DFT results

Compound	Space group	Method	Computed smallest direct gap from G0W0 with spin-orbit coupling [eV]	Computed G0W0+SOC direct–fundamental gap difference [eV]
Ca3Ga2Si3O12	Ia-3d	G0W0 from r2SCAN (with r2SCAN's spin-orbit coupling added)	7.63	0.00
thorium tellurite	P2_1/c	G0W0 from r2SCAN (with r2SCAN's spin-orbit coupling added)	5.30	0.12
orthorhombic BWO	Pca2_1	G0W0 from r2SCAN (with r2SCAN's spin-orbit coupling added)	3.68	0.01
gallia	Cmc2_1	G0W0 from r2SCAN (with r2SCAN's spin-orbit coupling added)	5.40	0.00
BeTe	P63mc	G0W0 from r2SCAN (with r2SCAN's spin-orbit coupling added)	3.94	0.78
CuAu-ordered Ga2AsP	-	G0W0 from r2SCAN (with r2SCAN's spin-orbit coupling added)	2.01	0.04
Pt5Hf4SnS20	C2/m	G0W0 from r2SCAN (with r2SCAN's spin-orbit coupling added)	2.00	0.11
SrMg2Al2N4	P4/m	G0W0 from r2SCAN (with r2SCAN's spin-orbit coupling added)	4.63	0.29
TlTaO3	Fd-3m	G0W0 from r2SCAN (with r2SCAN's spin-orbit coupling added)	2.31	0.92
TeS2	P-3m1	G0W0 from r2SCAN (with r2SCAN's spin-orbit coupling added)	0.47	0.03
hafnium titanate	I4_1/amd	G0W0 from r2SCAN (with r2SCAN's spin-orbit coupling added)	5.88	0.00
keatite (silicon dioxide)	-	G0W0 from r2SCAN	9.60	0.04
ZnBeTe2	P-4m2	G0W0 from r2SCAN (with r2SCAN's spin-orbit coupling added)	2.98	0.26
molybdenum dioxydifluoride	Cmcm	G0W0 from r2SCAN (with r2SCAN's spin-orbit coupling added)	6.69	1.17
SnP2O7	P212121	G0W0 from r2SCAN (with r2SCAN's spin-orbit coupling added)	7.42	0.00
LiBiS2	Fd-3m	G0W0 from r2SCAN (with r2SCAN's spin-orbit coupling added)	2.22	0.33
ZnSbAsO6	P4_2nm	G0W0 from r2SCAN (with r2SCAN's spin-orbit coupling added)	2.94	0.00
In2Te3Se2	Cm	G0W0 from r2SCAN (with r2SCAN's spin-orbit coupling added)	2.03	0.13
In4Te7Se3	Pm	G0W0 from r2SCAN (with r2SCAN's spin-orbit coupling added)	1.67	0.02
Cd2Ge2AsP3	P222_1	G0W0 from r2SCAN (with r2SCAN's spin-orbit coupling added)	1.29	0.00
Zr3SnO8	P1	G0W0 from r2SCAN (with r2SCAN's spin-orbit coupling added)	5.59	0.02
ZnB2S4	I-4	G0W0 from r2SCAN (with r2SCAN's spin-orbit coupling added)	4.11	0.00
Hf2TiO6	P2_1/c	G0W0 from r2SCAN (with r2SCAN's spin-orbit coupling added)	5.23	0.02
CuAu-ordered Ga2SbAs	P-4m2	G0W0 from r2SCAN (with r2SCAN's spin-orbit coupling added)	0.51	0.00